Simulation summary

When Ti adatom on Ti(0001), ε_biax = −3% is calculated with DFT (PBEsol) (remark: the clean slab's structure differs between functionals), the nearest Ti neighbor distance at the minimum-energy binding site is 2.30 Å, the vertical adatom height in the most favourable adsorption site, referenced to the clean surface's outermost atom is 1.50 Å and the adatom spin moment magnitude (Hirshfeld) at the preferred adsorption site is 0.98 μB.